Calculated properties

At the DFT (PBE) level, ordered ZnS<sub>0.5</sub>Se<sub>0.25</sub>Te<sub>0.25</sub> in P3m1 shows a formation energy of -0.64 eV/atom.
According to DFT-LDA, CaPbRu2O6 in I-42m has a density of states within about 0.2 eV of the Fermi level of 0.768 states/eV per atom, a spin polarisation near the Fermi level of -25.62 % and a largest spin moment on one atom of 0.295 μB.
At the PET-MAD-S 1.6 (machine-learned potential) level, AgPbSi in P6<sub>3</sub>/mmc shows a formation energy of 0.54 eV/atom.
At the DFT (PBE) level, anatase-type SnO2 in I41/amd shows a lowest optical phonon at the zone centre (negative if imaginary) of 140.6 cm⁻¹, a mean electronic relative permittivity of 4.302 and a long-wavelength refractive index (mean over directions) of 2.074. When SnO2 (rutile, P42/mnm) is measured, the electronic permittivity is 4 and the refractive index is 2 (approximate).